Calculated properties

We ran BEEF-vdW on P substituting for C (next to 3 Si and 1 W) in WSi5C6 (space group P2) (1 in 12) (remark: doubtful: it includes the strain energy of another functional's geometry) and found that its substitution energy E_sub is 0.89 eV.
We ran DFT (PBEsol) on S-site Te (5-fold site) in Sc3S4 (space group P-1, #2) (1/16 substitution) and found that its substitution energy E_sub is 1.92 eV.
When Ir-site Hf in Nb3Ir (space group Pm-3n, #223) (1/8 substitution) is calculated with HSE06 hybrid DFT (remark: doubtful), the substitution energy E_sub is 3.04 eV.
We ran HSE06 hybrid DFT on Bi substituting for Sn (site 1 of 3) in Ba2Ir3AgSn4 (space group C222) (1 in 12) and found that its substitution energy E_sub is 0.35 eV.
When Ir substituting for Rh (13-fold site) in YSc2Rh3 (space group P4/mmm) (1 in 12) is calculated with r2SCAN meta-GGA, the substitution energy E_sub is -0.10 eV.
We ran HSE06 hybrid DFT on Te-site I (next to 3 Ge and 3 Sb) in GeSb2Se2Te2 (space group Cm, #8) (1/12 substitution) (remark: doubtful: it includes the strain energy of another functional's geometry) and found that its substitution energy E_sub is 0.55 eV.
When Ti-site Ru in 1T-titanium disulphide (1/9 substitution) is calculated with rVV10, the substitution energy E_sub is 3.41 eV.
When Ca-site Sc in Ca2NbNi3As4 (space group C222, #21) (1/6 substitution) is calculated with DFT (PBEsol), the substitution energy E_sub is 0.31 eV.
When Te substituting for Se in Ni3InSnSe2 (space group R-3m) (1 in 8) is calculated with rev-vdW-DF2, the substitution energy E_sub is 0.73 eV.
When C-site Al (site 1 of 2) in Y2C3N6 (space group C2/m, #12) (1/9 substitution) is calculated with DFT (PBEsol), the substitution energy E_sub is 1.89 eV.
We ran MACE-MPA-0 (machine-learned potential) on Ti-site Mn in TiRu4Ge3 (space group I4/mmm, #139) (1/4 substitution) and found that its substitution energy E_sub is 1.36 eV.
When Se-site Bi (next to 3 Zr) in ZrPtSe2Te2 (space group P3m1, #156) (1/8 substitution) is calculated with rVV10, the substitution energy E_sub is 2.03 eV.
We ran PET-OMat-S (machine-learned potential) on Ga substituting for Cd (site 1 of 3) in Cd3ZnSe2Te2 (space group Pmm2) (1 in 12) and found that its substitution energy E_sub is 0.55 eV.
When Pt substituting for Ru in RuB2 (space group Pmmn) (1 in 8) is calculated with AM05 (remark: doubtful: it includes the strain energy of another functional's geometry), the substitution energy E_sub is 1.87 eV.
When C-site O (next to 3 Hf and 3 W) in Hf2Nb2WC5 (space group R3m, #160) (1/20 substitution) is calculated with r2SCAN meta-GGA, the substitution energy E_sub is -3.07 eV.
When Ta-site Re in ditantalum pentoxide (Ta2O5) (space group Cmmm, #65) (1/8 substitution) is calculated with r2SCAN meta-GGA (remark: doubtful), the substitution energy E_sub is 5.78 eV.